First-principles data

1. β-Si3N4, B replacing Si, charge 0, spin 1/2, about Cs symmetry, nucleus: N with 3 Si at 1.74 to 1.75 Å, 2.81 Å from the atom with the most spin, mean of 2 alike: DD-PBE0 on HSE06 geometries isotropic hyperfine parameter A_iso of ¹⁴N 5.70 MHz, axial part b of the ¹⁴N hyperfine interaction (A∥ = a_iso + 2b) 4.84 MHz, ¹⁴N NQCC -1.53 MHz, net unpaired spin inside the atomic Voronoi polyhedron 0.083 electrons